Computed values

When ScPt5S (P4/mmm) is calculated with DFT (PBEsol), the volume is 16 Å³ per atom.
When YLaS₂ (#160) is calculated with rSCAN, the volume is 24 Å³ per atom.